Simulation summary

Task: estimate the PET-OMat-S (machine-learned potential) result for alpha-VSr2O4 (+1.5% biaxial strain parallel to (110)).
Answer: energy relative to the unstrained cell 4.534 meV/atom and mean in-plane stress, positive in tension 3.358 GPa

Q: What does CHGNet 0.3.0 (machine-learned potential) give for GaAl3O6 (R-3) (+3% uniaxial strain along [0001], other dimensions held)?
A: The energy relative to the unstrained cell is 6.462 meV/atom and the uniaxial stress, positive in tension is 7.132 GPa.

Q: What does PET-OMAD-S (machine-learned potential) give for orthorhombic PtZrSi2 (Pmc21, no. 26) (ε_[010] = -2%, uniaxial)?
A: The energy relative to the unstrained cell is 3.904 meV/atom and the uniaxial stress, positive in tension is -3.698 GPa.

Task: estimate the MACE-MPA-0 (machine-learned potential) result for CoCuAl5 (Cm) (+2.4% uniaxial strain along [010], other dimensions held).
Answer: energy relative to the unstrained cell 4.641 meV/atom and uniaxial stress, positive in tension 4.149 GPa

Task: estimate the GGA-PBEsol result for 3C-silicon carbide ((110) biaxial strain, ε_∥ = +3%, ε_⊥ = 0).
Answer: energy relative to the unstrained cell 31.82 meV/atom and mean in-plane stress, positive in tension 15.51 GPa

Q: What does PET-OMat-S (machine-learned potential) give for tetragonal barium iron niobate (P4/mmm, no. 123) (-1% biaxial strain parallel to (001))?
A: The energy relative to the unstrained cell is 2.537 meV/atom and the mean in-plane stress, positive in tension is -2.973 GPa.

Task: estimate the PET-OMat-S (machine-learned potential) result for galena (lead sulfide) (ε_[001] = -1.2%, uniaxial).
Answer: energy relative to the unstrained cell 1.570 meV/atom and uniaxial stress, positive in tension -1.570 GPa

Q: What does GGA-PBEsol give for a sheet of In3GaSe3S (-0.75% biaxial strain in its plane)?
A: The energy relative to the unstrained cell is 0.903 meV/atom and the mean in-plane stress, positive in tension is -0.598 N/m.

Task: estimate the PET-OMat-S (machine-learned potential) result for monoclinic silica (Cc, no. 9) (under uniaxial strain of -3.6% in the [010] direction, other dimensions fixed).
Answer: energy relative to the unstrained cell 4.394 meV/atom and uniaxial stress, positive in tension -2.490 GPa

Q: What does optB88-vdW give for trigonal Cd6S5Se (P3m1, no. 156) (+1.6% biaxial strain parallel to (10-10))?
A: The energy relative to the unstrained cell is 2.880 meV/atom and the mean in-plane stress, positive in tension is 1.097 GPa.

Task: estimate the MACE-MPA-0 (machine-learned potential) result for monoclinic ordered Rb0.5Li0.5F (C2/c, no. 15) (ε_[100] = +0.8%, uniaxial).
Answer: energy relative to the unstrained cell 0.151 meV/atom and uniaxial stress, positive in tension 0.355 GPa

Q: What does GGA-PBEsol give for Hg2ZnTe3 (C2) (-0.5% uniaxial strain along [001])?
A: The energy relative to the unstrained cell is 0.091 meV/atom and the uniaxial stress, positive in tension is -0.200 GPa.

Q: What does PET-MAD-S 1.6 (machine-learned potential) give for trigonal Pt6GeSi2 (P31m, no. 157) (+0.75% biaxial strain parallel to (0001))?
A: The energy relative to the unstrained cell is 0.665 meV/atom and the mean in-plane stress, positive in tension is 0.951 GPa.

Task: estimate the non-SCC DFTB (tight binding) result for w-boron nitride (P63mc, no. 186) (under uniaxial strain of +2% in the [0001] direction, other dimensions fixed).
Answer: energy relative to the unstrained cell 5.072 meV/atom and uniaxial stress, positive in tension 12.16 GPa

Q: What does Tersoff (force field) give for monoclinic GeSi2 (C2/m, no. 12) (ε_[100] = -1.5%, uniaxial)?
A: The energy relative to the unstrained cell is 2.074 meV/atom and the uniaxial stress, positive in tension is -2.115 GPa.

Q: What does optB88-vdW give for orthorhombic ZnAgPt2 (Pmmm, no. 47) (+2% biaxial strain parallel to (100)) (remark: doubtful)?
A: The energy relative to the unstrained cell is 7.849 meV/atom.

Q: What does PET-MAD-S 1.6 (machine-learned potential) give for a two-dimensional (2D) nanosheet of nickel dioxide (biaxial strain ε_∥ = +1.5%)?
A: The energy relative to the unstrained cell is 6.083 meV/atom and the mean in-plane stress, positive in tension is 2.834 N/m.

Q: What does MACE-MPA-0 (machine-learned potential) give for tetragonal Ti2SrCaO6 (P4mm, no. 99) (+3% biaxial strain parallel to (001))?
A: The energy relative to the unstrained cell is 18.36 meV/atom and the mean in-plane stress, positive in tension is 8.085 GPa.

Task: estimate the PET-OMat-S (machine-learned potential) result for monoclinic NiCo3Si4 (P21, no. 4) (+4.5% biaxial strain parallel to (100)).
Answer: energy relative to the unstrained cell 43.98 meV/atom and mean in-plane stress, positive in tension 13.14 GPa

Q: What does r²SCAN+D3(BJ)-ATM give for Mo3P (I-42m) (-2.25% uniaxial strain along [001]) (remark: doubtful: it includes the strain energy of another functional's geometry)?
A: The energy relative to the unstrained cell is 8.849 meV/atom.

Q: What does GGA-PBE give for orthorhombic ordered Cd0.5Zn0.5Te (Pmn21, no. 31) (-1% biaxial strain parallel to (001))?
A: The energy relative to the unstrained cell is 1.828 meV/atom and the mean in-plane stress, positive in tension is -0.825 GPa.

Task: estimate the GGA-PBEsol result for monoclinic AlIn2Sc3N6 (C2/m, no. 12) (-2.4% biaxial strain parallel to (001)).
Answer: energy relative to the unstrained cell 17.23 meV/atom and mean in-plane stress, positive in tension -10.57 GPa

Q: What does GGA-PBE give for monoclinic GaAlNP (Pm, no. 6) (sheared by +1.5% between the [001] and [100] axes)?
A: The energy relative to the unstrained cell is 0.565 meV/atom and the shear stress is 0.766 GPa.

Task: estimate the PET-MAD-S 1.6 (machine-learned potential) result for ScInAl4N6 (Cm) (-0.75% biaxial strain in the (010) plane).
Answer: energy relative to the unstrained cell 1.347 meV/atom and mean in-plane stress, positive in tension -2.411 GPa

Task: estimate the GGA-PBEsol result for cubic perovskite NbSrO3 (under uniaxial strain of +2.4% in the [111] direction, other dimensions fixed).
Answer: energy relative to the unstrained cell 5.593 meV/atom and uniaxial stress, positive in tension 6.067 GPa

Task: estimate the r²SCAN result for a two-dimensional (2D) nanosheet of HfSeO (biaxial strain ε_∥ = +0.5%).
Answer: energy relative to the unstrained cell 0.764 meV/atom and mean in-plane stress, positive in tension 0.823 N/m

Q: What does GGA-PBEsol give for rutile-type zirconia (+1.2% biaxial strain parallel to (001))?
A: The energy relative to the unstrained cell is 3.501 meV/atom and the mean in-plane stress, positive in tension is 3.940 GPa.

Task: estimate the GGA-PBEsol result for monoclinic Li2NaF3 (P2/m, no. 10) (+1% biaxial strain parallel to (010)).
Answer: energy relative to the unstrained cell 0.427 meV/atom and mean in-plane stress, positive in tension 1.255 GPa

Q: What does PET-OMat-S+D3(BJ) (machine-learned potential) give for In5GaP6 (Pm) (-1.5% uniaxial strain along [010])?
A: The energy relative to the unstrained cell is 1.548 meV/atom and the uniaxial stress, positive in tension is -1.337 GPa.

Task: estimate the PET-MAD-S 1.6 (machine-learned potential) result for Pb2SnHfO6 (R3m) (-1.5% uniaxial strain along [11-20]).
Answer: energy relative to the unstrained cell 2.039 meV/atom and uniaxial stress, positive in tension -3.061 GPa

Task: estimate the PET-OMat-S (machine-learned potential) result for a two-dimensional (2D) nanosheet of NbLuSe4 (in-plane uniaxial ε = +0.75%, ⊥ shortest lattice translation).
Answer: energy relative to the unstrained cell 0.373 meV/atom and uniaxial stress, positive in tension 0.384 N/m

Q: What does GFN1-xTB (tight binding) give for rhombohedral V2Ti3CN4 (R-3m, no. 166) (ε_[11-20] = +1.2%, uniaxial)?
A: The energy relative to the unstrained cell is 1.254 meV/atom and the uniaxial stress, positive in tension is 3.447 GPa.